First-principles data

crystal & symmetry & system & method & remark & result & experiment \\
\hline
fluorite-type PtGa$_{2}$ & - & - & GGA-PBE & - & unit cell dimension a 6.009 angstrom; mass per unit volume 10.24 g cm⁻³; average nearest-neighbor distance ⟨d$_{NN}$⟩ 2.602 angstrom; shortest Pt nearest-neighbour distance 2.602 angstrom; distance from Pt to its farthest first-shell neighbor 2.602 angstrom & a = 5.923 Å (cubic) \\
Nb2 O5 & P2/m & uniaxially strained by -2% along [010] & r2SCAN meta-GGA & - & calculated direct gap E$_{g}$,dir 2.992 eV & unstrained Nb2 O5 (orthorhombic, Pbam): band gap 3.5 eV \\
B2 Hf1 V1 & Pmn2$_{1}$ & - & r2SCAN meta-GGA & - & electronic density of states near the Fermi level (within about 0.2 eV) 0.399 states/eV per atom & - \\
Hf1 Se4 Ti1 & - & sheet, uniaxial Δa/a$_{0}$ = +2%, with a the shortest lattice vector & DFT-LDA & doubtful & electronic density of states near the Fermi level (within about 0.2 eV) 0.145 states/eV per atom & - \\
Al3 As1 P1 Sb1 & P3m1 & - & DFT-LDA & - & mean atomic volume 23.4 Å^3/atom & - \\
Al1 C1 Pr3 & Pm-3m & - & r2SCAN meta-GGA & doubtful: the cells may be in different spin or electronic states, so their differences needn't come from the stated change & magnetic moment per atom 1.25 μ_B/atom & - \\
La4 O1 S5 & Cm & -3.6% biaxial strain in (001), no Poisson relaxation & SevenNet-0+D3(BJ) (machine-learned potential) & - & strain energy 33.06 meV per atom; ⟨σ$_{∥}$⟩ (tension positive) -6.329 GPa & - \\
Au5 Ca1 & F-43m & - & r2SCAN meta-GGA & - & electronic density of states near the Fermi level (within about 0.2 eV) 0.299 states/eV per atom & - \\
Cr2 S1 Se1 & P3m1 & - & WC & - & calculated electronic band gap 0.00 eV & - \\
Ge1 Pd2 Pt2 Si3 & Pm & biaxially strained by -1.5% in the (001) plane & DFT-LDA & - & unit cell dimension a 5.482 angstrom; lattice parameter b 3.506 angstrom; c 6.069 angstrom; mass per unit volume 10.82 g cm⁻³; average nearest-neighbor distance ⟨d$_{NN}$⟩ 2.409 angstrom; shortest Ge nearest-neighbour distance 2.482 angstrom & - \\
2H-Ag & - & uniaxially strained by -0.5% along [0001] & GGA-PBE & without LO-TO splitting & ω$_{max}$(Γ) 162 1/cm & - \\
Bi1 Ge2 Sc1 Se5 & P3m1 & - & rev-vdW-DF2 & - & mean atomic volume 25.1 Å^3/atom & - \\